Simulation summary

Within HSE06 hybrid DFT, Rb$_{2}$SrCdCl$_{6}$ [No. 225] is found to have a calculated energy band gap of 5.62 eV.